Formula, Method, Remark, Result
amorphous Ge46Te5Se49, r²SCAN+rVV10, a learned potential made the glass; this method failed its lab check; its conductivities tend to be low, k_AF (T = 100 K) 0.166 W/(m·K); k_AF (T = 150 K) 0.178 W/(m·K); k_AF (T = 200 K) 0.183 W/(m·K); k_AF (T = 250 K) 0.186 W/(m·K); k_AF (T = 400 K) 0.188 W/(m·K); k_AF (T = 500 K) 0.189 W/(m·K)
amorphous 37In2O3·46.6ZnO·8.2SiO2·8.2SnO2, r²SCAN+rVV10, a learned potential made the glass; this method failed its lab check; its conductivities tend to be low, k_AF (T = 100 K) 0.436 W/(m·K); k_AF (T = 150 K) 0.562 W/(m·K); k_AF (T = 200 K) 0.646 W/(m·K); k_AF (T = 250 K) 0.704 W/(m·K); k_AF (T = 400 K) 0.789 W/(m·K); k_AF (T = 500 K) 0.814 W/(m·K)
amorphous Ge38Sb6Te29Se27, r²SCAN+rVV10, a learned potential made the glass; this method failed its lab check; its conductivities tend to be low, k_AF (T = 600 K) 0.163 W/(m·K)
amorphous 51.9ZnO·24.4In2O3·23.7Ga2O3, r²SCAN+rVV10, a learned potential made the glass; this method failed its lab check; its conductivities tend to be low, k_AF (T = 600 K) 0.852 W/(m·K)
amorphous 76.5TiO2·23.5Bi2O3, r²SCAN+rVV10, a learned potential made the glass; this method failed its lab check; its conductivities tend to be low, k_AF (T = 100 K) 0.369 W/(m·K); k_AF (T = 150 K) 0.534 W/(m·K); k_AF (T = 200 K) 0.657 W/(m·K); k_AF (T = 250 K) 0.745 W/(m·K); k_AF (T = 400 K) 0.888 W/(m·K); k_AF (T = 500 K) 0.933 W/(m·K)
amorphous Ge20Sb26Se54, r²SCAN+rVV10, a learned potential made the glass; this method failed its lab check; its conductivities tend to be low, k_AF (T = 600 K) 0.160 W/(m·K)
amorphous Ta41Hf27Zr27Al5 oxide, r²SCAN+rVV10, a learned potential made the glass; this method failed its lab check; its conductivities tend to be low, k_AF (T = 100 K) 0.405 W/(m·K); k_AF (T = 150 K) 0.563 W/(m·K); k_AF (T = 200 K) 0.681 W/(m·K); k_AF (T = 250 K) 0.768 W/(m·K); k_AF (T = 400 K) 0.914 W/(m·K); k_AF (T = 500 K) 0.961 W/(m·K)
amorphous 50Ta2O5·25La2O3·25Nb2O5, r²SCAN+rVV10, a learned potential made the glass; this method failed its lab check; its conductivities tend to be low, k_AF (T = 100 K) 0.356 W/(m·K); k_AF (T = 150 K) 0.472 W/(m·K); k_AF (T = 200 K) 0.556 W/(m·K); k_AF (T = 250 K) 0.617 W/(m·K); k_AF (T = 400 K) 0.720 W/(m·K); k_AF (T = 500 K) 0.754 W/(m·K)